First-principles data

## a free-standing (010) film of 6 cation layers cut from polar orthorhombic (Pca21) ZrO2, polar axis c, at -3% biaxial strain, bare
one-shot HSE06 on r2SCAN+rVV10 orbitals and geometries results
remark: not checked against measurements; the k-mesh can miss a band edge
IP (surface with the higher vacuum level): 8.42 eV
lower of the two faces' vacuum levels minus the valence band edge energy: 8.39 eV
electron affinity of the surface with the higher vacuum level: 3.31 eV
depth of the conduction band minimum below the lower of the two surface vacuum levels: 3.27 eV
theoretical band gap (counting any surface states): 5.12 eV

## free-standing (112) slab of tetragonal (P42/nmc) HfO2 with 8 cation layers, (a, b, c) = (3.6, 3.6, 5.2) Å for indexing, 2:1 F-for-O exchange on both faces, 2 O replaced per face per 36 Å² cell
one-shot HSE06 on r2SCAN+rVV10 orbitals and geometries results
remark: not checked against measurements; it may have no barrier to the lower form; only metastable; the k-mesh can miss a band edge
IP (surface with the higher vacuum level): 10.36 eV
lower of the two faces' vacuum levels minus the valence band edge energy: 10.33 eV
electron affinity of the surface with the higher vacuum level: 3.66 eV
depth of the conduction band minimum below the lower of the two surface vacuum levels: 3.63 eV
theoretical band gap (counting any surface states): 6.70 eV

## substrate-free Hf0.5Zr0.5O2 film 6 cation layers thick, cut parallel to the (100) plane of the non-polar Pbcn crystal, indexed with a = 4.9 Å, b = 5.7 Å, c = 5.2 Å, alternating Hf/Zr layers, coverage of 1 H2O per 30 Å² surface cell on each side
HSE06 on r2SCAN+rVV10 geometries results
remark: not checked against measurements; sensitive to the arrangement of H; the k-mesh can miss a band edge
IP (average of both sides): 7.55 eV
EA (average of both surfaces): 2.08 eV
theoretical band gap (counting any surface states): 5.48 eV